Computed values

Q: What does DFT (r2SCAN) give for an In atom (neighbours O at 2.13, 2.13, 2.14 and 2.14 Å; H at 1.83 Å; nearest metal Zn at 3.16 Å; 1.83 Å from the defect) at interstitial H (charge -1; as H on metal; nearest metals In at 1.8 Å, Zn at 2.1 Å, In at 2.6 Å, Zn at 2.8 Å and In at 3.0 Å) in amorphous 4:1:1 indium-gallium-zinc oxide (remark: such values missed their lab check, which had only other elements; a learned potential made the glass; usually not the lowest form at this charge)?
A: The quadrupole coupling constant C_Q of ¹¹⁵In is -211 MHz and the electric field gradient asymmetry parameter is 0.82.

Task: estimate the DFT (r2SCAN) result for an O atom (bonded to 2 In, 1 Ga and 1 Zn; to 1 In, 1 Ga and 1 Zn without the defect; 3.99 Å from the defect) at an O vacancy holding two H (charge +2; as one H on metal and a hydroxyl; the missing O was bonded to 1 In, 1 Ga and 2 Zn; nearest metals Zn at 1.7 Å, Ga at 2.0 Å, Zn at 2.1 Å, In at 3.0 Å and Ga at 3.4 Å) in amorphous 3:1:2 indium-gallium-zinc oxide (remark: not checked against measurements; a learned potential made the glass; includes a lasting rearrangement of the glass; without the cell's charged background, about 0.2 eV higher per unit of positive charge; with the core hole its sign may differ).
Answer: initial-state O 1s binding energy relative to the average for oxygen in the defect-free film -0.12 eV and defect-induced initial-state shift in the O 1s binding energy of the same atom 0.04 eV

Q: What does r2SCAN+rVV10 give for a free-standing (01-11) film of 3 cation layers cut from hexagonal (P-3m1) La2O3 (indexed on a 3.9 × 3.9 × 6.1 Å cell, bare) (remark: not checked against measurements)?
A: The cation Bader charge averaged over cation layer 1 on both sides (layer 1 = outermost) is 2.07 e and the cation Bader charge averaged over cation layer 2 on both sides (layer 1 = outermost) is 2.08 e.

Q: What does harmonic transition-state theory on optB88-vdW//rev-vdW-DF2 give for the reaction SiBrCH3* → CH3* + SiBr* on Si-terminated tetragonal MoSi2(112) (remark: the same calculation in rev-vdW-DF2 missed its lab check on barriers; the surface itself rearranges)?
A: The log10 of the forward rate coefficient in s⁻¹ at 200 °C is -1.0, the log10 of the forward rate coefficient in s⁻¹ at 300 °C is 1.4, the log10 of the forward rate coefficient in s⁻¹ at 400 °C is 3.1 and the log10 of the reverse rate coefficient in s⁻¹ per surface site at 300 °C, for unit coverages of the reacting species is 0.7.

Q: What does DFT (PBEsol) give for one Rh adatom on TiN(111) fully covered with NH at the bulk-continuation N sites (unreacted with the surface) (remark: the same calculation in r2SCAN+rVV10 missed its lab check; rests on an intact structure that is metastable against reacting with the surface; an idealized termination)?
A: The adsorption energy relative to the isolated gas-phase atom (positive = exothermic) is 3.64 eV.

Task: estimate the DLPNO-CCSD(T)/CBS//B3LYP-D4 plus ωB97M-V/SMD solvation result for aqueous acid attack by H3O⁺ on cluster-modeled SiO2 (SiF3-OSi(OH)3) with hydrolytic Si-O bond rupture (3 further explicit waters, etchant at 1 mol/L, an alternative to the lowest path found, associative path) (remark: this method missed its lab check; probably too high, as the hydronium must stay beside the bond).
Answer: Gibbs free energy barrier at 25 °C (largest rise from the reactants or any preceding minimum) 83.0 kJ mol⁻¹

Task: estimate the CCSD(T)//PBE0-D3(BJ) result for the gas-phase reaction Ir(allyl)(C2H4)2 + NH3 → Ir(NH2)(C2H4)2 + propene (remark: not checked against measurements).
Answer: heat of reaction at 298 K (ΔH, negative if exothermic) 110.1 kJ mol⁻¹

Task: estimate the DFT (r2SCAN) result for H_i in low-density a-InGaZnO4 (ρ = 4.75 g/cm³) (charge -1, with H bonded to Ga at 1.54 Å, and 2.80 Å from the nearest O) (remark: a learned potential made the glass; this method's wavenumbers just missed their lab check).
Answer: frequency of the highest harmonic H mode 1983 cm⁻¹ and Bader net charge on hydrogen -0.36 e

Task: estimate the rev-vdW-DF2//r2SCAN+rVV10 result for the reaction SiH3(NiPr2) → SiH3* + NiPr2* (dissociative adsorption) on Ir(111) clean surface (1.02 nm² cell) (remark: not checked against measurements; a structure isn't fully relaxed; crowded by its periodic images; other bonds change too).
Answer: reaction energy from separated reactants to product -2.16 eV

Q: What does r2SCAN molecular dynamics give for one impact of a neutral 6.8 eV Xe atom on clean Pt(111) surface (incident at 45° from the normal, on a line that passes 0.44 Å from Pt at the top and 1.89 Å from Pt at the top, slab at 0 K, depths below the host's highest atom, negative above it) (remark: one trajectory, not a mean)?
A: The substrate kinetic energy Ek at 348.7 fs is 1.54 eV.

Q: What does r2SCAN+rVV10 give for PF3 on the (101) face of low-cristobalite SiO2 bearing 4.9 single silanol groups per nm² (coverage 0.61 per nm², intact)?
A: The shortest H-bond distance r(H···F), surface O-H donor is 2.03 Å and the largest change in P-F bond length on adsorption is 0.024 Å.

Task: estimate the optB88-vdW//r2SCAN+rVV10 result for (cyclopentadienyl)tris(dimethylamido)hafnium adsorbed on a full inhibitor layer of acetic acid (bound by AcOH + NH2* → C2H3O2* + NH3; 4.3 per nm²) on amorphous Si3N4 surface with 4.3 NH2 nm⁻² and 4.3 NH nm⁻² (1.16 nm² cell) (remark: not checked against measurements; one patch of a glass that a learned potential made; the slab has a lower form).
Answer: adsorption energy of the intact molecule, negative when bound -1.14 eV

Task: estimate the r2SCAN+rVV10 result for a shorted metal-ferroelectric-metal structure of Pca2_1 ZrO2(001) with Zr-terminated ZrN(111) as top and bottom electrodes (8 cation planes thick, rock-salt ZrN strained to fit the film, abrupt single-domain model, polarization counted from cubic fluorite, planes counted from the interface that the polarization points away from) (remark: not checked against measurements; the electrode is strained by up to 6.2%).
Answer: plane-resolved DOS at E = EF in cation plane no. 7 0.29 per eV per cation and plane-resolved DOS at E = EF in cation plane no. 8 0.43 per eV per cation

Task: estimate the r2SCAN + Landauer transport result for interstitial O at the asymmetric 70° grain boundary (10 -6 -4 1)/(8 -6 -2 -9) in hcp Ru (site ranked 130 of 137 from the most stable by a learned potential, 0.99 solute atoms per nm²) (remark: this method missed its lab check on pure metals' clean boundaries).
Answer: RA_doped − RA_clean 0.019 fΩ m², area-specific resistance 0.778 fΩ m², mean electron reflection probability for incidence from the (10 -6 -4 1) grain 52.2 %, mean electron reflection probability for incidence from the (8 -6 -2 -9) grain 58.0 % and Landauer G/A 0.7082 ×10¹⁵ S/m²

Q: What does DFT (r2SCAN) give for an O atom (bonded to 3 In; to 3 In and 1 Ga without the defect; 2.30 Å from the defect) at interstitial H (charge -1; as a hydroxyl; nearest metals In at 2.6 Å, Ga at 2.7 Å, In at 2.7 Å, In at 2.7 Å and In at 2.8 Å) in amorphous 10:1:1 indium-gallium-zinc oxide (remark: such values missed their lab check; a learned potential made the glass; it may ionize in a larger cell; metals trap two of the electrons, and in HSE06 such forms are almost never as stable as charge +1)?
A: The ¹⁷O quadrupole coupling constant (C_Q) is 4.39 MHz and the electric field gradient asymmetry parameter is 0.46.

Task: estimate the r2SCAN with HSE06 band edges + a polaron self-interaction correction result for interstitial Al in ceria (CeO2) (space group Fm-3m) (remark: r2SCAN misplaces the host's 4f levels; a lower state may be missing; the host's gap may be too narrow).
Answer: (3+/2+) defect level above the top of the valence band 2.99 eV and (3+/2+) defect level below the bottom of the conduction band 0.63 eV

Task: estimate the DFT (LDA) result for Al0.75Sc0.25N (wurtzite), Y content 16.7% of cation sites ((0001) film at +2% biaxial strain, one quasi-random Al28Sc12Y8N48 cell, lowest unconstrained path found for polarization reversal in 48 formula units) (remark: not checked against measurements).
Answer: polarization reversal barrier 33.6 meV per formula unit

Q: What does r2SCAN+rVV10 give for polar orthorhombic ZrO2 (space group 29) with a cation-site Ti fraction of 6.25% ((111) film at -3% biaxial strain, one quasi-random Zr30Ti2O64 cell, single domain, axis 1 the long one and 3 along the polarization as counted from fluorite) (remark: not checked against measurements)?
A: The elastic constant C11 is 438 GPa, the elastic constant C22 is 395 GPa, the elastic constant C33 is 352 GPa, the elastic constant C23 is 125 GPa, the elastic constant C13 is 133 GPa and the elastic constant C12 is 186 GPa.

Task: estimate the HSE06 on r2SCAN+rVV10 geometries result for antipolar o-Hf0.5Zr0.5O2 (Pbca) with 6.25% La cation substitution compensated by 1.56% vacancies on the O sublattice (clamped to the polar phase's (001) plane at 0% biaxial strain, in its own lowest orientation, one quasi-random Hf15Zr15La2O63 cell) (remark: not checked against measurements).
Answer: E_HOMO − E_HOMO(polar Pca2_1 film), anion-aligned -0.05 eV and conduction-band offset relative to the polar Pca21 film (anion-aligned) 0.08 eV

Task: estimate the ωB97X-D3(BJ) result for an intermediate (INT) between the reactants MoOF4 + BCl3 and the addition product Mo(BCl2O)ClF4 in the gas phase (singlet, with both the old and the new bonds).
Answer: entropy with respect to the infinitely separated reactants (298 K, 1 bar) -168.0 J/(mol K) and net Hirshfeld charge on the first reactant moiety 0.10 e

Q: What does r2SCAN+rVV10 give for the reaction SiH2CH3* → SiH(CH3)* + H* (decomposition of an adsorbed fragment; the group's H moves to a surface Si atom that is bonded to its site, and its Si atom bonds to a surface Si atom that is bonded to its site) at neighbouring atoms of two dimers in one row (Si-SiH2CH3 and Si-H) on otherwise adsorbate-free Si(001)-(2×1) (2.36 nm² cell) (remark: not checked against measurements; a bare dimer is flat rather than buckled in some state; a structure isn't fully relaxed; its electronic state is in doubt)?
A: The ΔEr to the product at the lowest-energy site found is -0.90 eV.

Q: What does one-shot HSE06 on r2SCAN+rVV10 orbitals and geometries give for a freestanding (010)-oriented monoclinic HfO2 (P21/c) thin film with a thickness of 12 cation layers (bare) (remark: this method missed its lab check; the k-mesh can miss a band edge)?
A: The IP (bulk VBM, average of both sides) is 8.98 eV.

Q: What does B2GP-PLYP-D3(BJ)//ωB97X-D3(BJ) give for the gas-phase dissociative electron attachment e⁻ + Ru(allyl)I → Ru(allyl) + I⁻ (remark: not checked against measurements)?
A: The 0 K thermochemical limit for the reaction is 0.10 eV.

Q: What does ωB97X-D3(BJ) give for the gas-phase addition OsO4 + BH3 → OsH(O)3(BH2O)?
A: The r(B···H) in the product (cleaved bond) is 2.46 Å, the Mayer bond index for the cleaved B-H bond in the product is 0.02, the interatomic distance R(Os-H) of the newly created bond in the product is 1.63 Å, the MBO(Os–H) for the new bond in the product is 0.87, the interatomic distance R(B-O) of the newly created bond in the product is 1.34 Å and the MBO(B–O) for the new bond in the product is 1.26.

Q: What does one-shot HSE06 on r2SCAN+rVV10 orbitals and geometries give for a free-standing (101) film of 8 cation layers cut from polar orthorhombic (Pca21) Hf0.5Zr0.5O2 (polar axis c, Hf and Zr in alternate planes, with 1 H2O taken up on each face and 1 × (H⁺ taken off on the positive face and H⁺ added on the negative face) per 37 Å² cell) (remark: not checked against measurements; sensitive to the arrangement of H; the k-mesh can miss a band edge)?
A: The electron affinity from the bulk CBM at the positive polar surface is 1.32 eV and the χ (bulk CBM, P⁻ surface) is 1.60 eV.

Task: estimate the DFT (r2SCAN) result for the fcc Cu(111) / fluorite AuAl2(110) junction (listed from the bottom up, matched at 14:3 surface cells, strained by up to 1.5%, each crystal's close-packed rows turned from the last one's by 4°) (remark: this method missed its lab check; an idealized interface).
Answer: W_adh, AuAl2 on Cu 2.52 J/m^2

Task: estimate the ωB97M-V/SMD//B3LYP-D4 result for the wet-etch step in which aqueous NH3 cleaves the Si-H bond on silicon (modeled as the cluster Si(SiH3)3-H) (3 further explicit waters, etchant at 1 mol/L, direct path with no adduct) (remark: this method missed its lab check; the change with temperature is unreliable).
Answer: Gibbs free energy barrier at 80 °C (largest rise from the reactants or any preceding minimum) 171.7 kJ mol⁻¹ and lg(k/s⁻¹) per bond from Eyring theory at 80 °C and c(etchant) = 1 mol/L -12.5

Q: What does r2SCAN+rVV10//rev-vdW-DF2 give for *Al(CH3)3 + *RuCl4 → *Al(CH3)3Cl + *RuCl3 on Al-terminated RuAl(100) (remark: this method puts whole depositions too far uphill; an adsorbate has partly split; a bond is so stretched that an adsorbate may be little more than its pieces)?
A: The reaction energy for separately adsorbed reactants and products is 0.04 eV.

Task: estimate the hybrid DFT (HSE06) result for the N_i defect in ZnTe (remark: a lower state may be missing; a charge may not be stable; this method missed its lab check).
Answer: lower limit of the stable charge states -3 e

Task: estimate the HSE06 on r2SCAN geometries result for an In atom (with a share of the trapped electrons; neighbours O at 2.11, 2.19, 2.34 and 2.43 Å; H at 2.22 Å; nearest metal Ga at 2.60 Å; 2.13 Å from the defect) at an O vacancy holding one H (charge -1; as H on metal; the missing O was bonded to 1 In, 1 Ga and 1 Zn; nearest metals Ga at 1.7 Å, In at 2.1 Å, Zn at 2.5 Å, Ga at 2.9 Å and Ga at 3.1 Å) in amorphous 1:2:1 indium-gallium-zinc oxide (remark: such values missed their lab check, which had only other elements; a learned potential made the glass; it may ionize in a larger cell; metals trap two of the electrons, and in HSE06 such forms are almost never as stable as charge +1).
Answer: quadrupole coupling constant C_Q of ¹¹⁵In -400 MHz and electric field gradient asymmetry parameter 0.32

Q: What does r2SCAN+rVV10 give for tetragonal (P42/nmc) ZrO2 with Co on 3.12% of the cation sites and compensating vacancies on 1.56% of the O sites (stress-free, one quasi-random Zr31CoO63 cell)?
A: The mean BEC of Co is 2.32 e, the mean BEC of Zr is 5.42 e and the mean BEC of O is -2.71 e.

Q: What does DFT (r2SCAN) give for Nb at the Σ5 (001) twist grain boundary in bcc Mo (most stable site, one solute atom per 0.99 nm²)?
A: The shortest Nb-Mo distance from the solute is 2.70 Å, the Bader charge of the Nb solute is 0.78 e and the Nb solute Voronoi volume is 17.8 Å3.